First-principles data

Crystal  Space group  Case  Theory  Remark  Result  experimental value
(100)-oriented orthorhombic Ga2BN2P surface  Imm2, no. 44  8.0 Å thick film  PET-MAD-S 1.6 (machine-learned potential)  -  specific surface energy 1.29 J m-2  -
monoclinic Ag3PdZn2Si4  C2, no. 5  -  DFT-PBEsol  doubtful: the cell and its end members may not have kept one structure  energy relative to the composition-weighted average of Pd2ZnSi2 and Ag2ZnSi2 in their C2/m forms -7.500 meV atom⁻¹  -
(11-20)-oriented trigonal RbMgCrF6 surface  P312, no. 149  7.8 Å thick film  DFT-HSE06  -  max. atomic spin moment m_s 2.584 μ_B  -
trigonal discandium carbide  P-3m1, no. 164  substitutional silver on the scandium site, substituted fraction x = 1/18  DFT-PBEsol  -  substitution energy 1.65 eV  -
orthorhombic AuGa  Pnma, no. 62  substitutional lead on the gallium site, substituted fraction x = 1/16  DFT-r2SCAN  -  cell length a 6.212 Å; length of lattice vector b 3.681 Å; c lattice constant 6.381 Å; ⟨d_NN⟩ (dopant site, 8-fold coordination) 2.978 Å; volume change per atom 2.810 %  -
orthorhombic ordered Rb2Al1.5In1.5  Imm2, no. 44  -  MACE-MPA-0 (machine-learned potential)  doubtful: the cell and its end members may not have kept one structure  energy relative to the composition-weighted average of Rb2In3 and Rb2Al3 in their I4/mmm forms 45.48 meV atom⁻¹  -
Y4Ag2InGa  R-3m  -  optPBE-vdW  -  density of states within about 0.4 eV of the Fermi energy 0.787 states/eV per atom  -
trigonal Sc3Ag3TeSe5  P31m, no. 157  -  DFT-r2SCAN  -  mass density 6.002 g/cm³; mean NN distance 2.741 Å; cell length a 6.841 Å; c lattice constant 6.695 Å; mean bond length at the Te site for 6-fold coordination 2.940 Å; mean bond length at the Se site for 6-fold coordination 2.813 Å  -
HfTi4C2N3  C2/m  neutral N vacancy (next to 1 Hf and 5 Ti), 30-atom cell, from the pure elements  optPBE-vdW  doubtful: it includes the strain energy of another functional's geometry  defect formation energy 3.05 eV  -
galena (lead sulfide)  Fm-3m, no. 225  substitutional arsenic on the lead site, substituted fraction x = 1/16  DFT-HSE06  -  theoretical widest gap in the density of states around E_F 1.008 eV; theoretical gap between the highest occupied and lowest unoccupied levels 0.000 eV  undoped PbS (Fm-3m): band gap = 0.42 eV (300 K)
tetragonal ordered HfTa0.5Nb0.5C2  I4/mmm, no. 139  substitutional chlorine on the carbon site (next to 4 Hf, 1 Nb and 1 Ta), substituted fraction x = 1/16  BLYP  doubtful: it includes the strain energy of another functional's geometry  substitution energy 2.37 eV  -
(10-11)-oriented rhombohedral Ta2Mo5 surface  R-3m, no. 166  7.6 Å thick film  DFT-HSE06  -  density of states within about 0.2 eV of the Fermi energy 0.647 states/eV per atom  -
(100)-oriented orthorhombic YMoN3 surface  Ama2, no. 40  5.6 Å thick film  r²SCAN+SOC  -  E_vac − E_CBM 2.85 eV  -
stannite-type Cu2HgSnSe4  -  substitutional beryllium on the tin site, substituted fraction x = 1/4  BEEF-vdW  doubtful: the moment doesn't fit the electron count, so bands are partly filled on this k-mesh  net μ_spin per cell 0.880 μ_B; max. atomic spin moment m_s 0.046 μ_B  -
(110)-oriented tetragonal ZrTaRu surface  I4mm, no. 107  11.3 Å thick film  r²SCAN+SOC  -  density of states within about 0.2 eV of the Fermi energy 0.778 states/eV per atom  -
tetragonal MgTiGa2  P4/mmm, no. 123  substitutional aluminum on the magnesium site, substituted fraction x = 1/8  DFT-PBEsol  doubtful  substitution energy -0.19 eV  -